DFT results

r2SCAN meta-GGA gives monoclinic AuLi₄NaO₄ (No. 12) a magnetic moment per atom of 0.0 Bohr magnetons per atom.
r2SCAN+U+rVV10 gives monoclinic TiMgSeCl₃ (No. 11) a theoretical bandgap energy of 0.4 eV.
rev-vdW-DF2 gives trigonal ZrLi₂P₂ (No. 164) an average volume per atom of 17 Å³/atom.
r2SCAN meta-GGA predicts that cubic GaMnSr₂O₆ (No. 225) has a magnetic moment per atom of 0.4 Bohr magnetons per atom.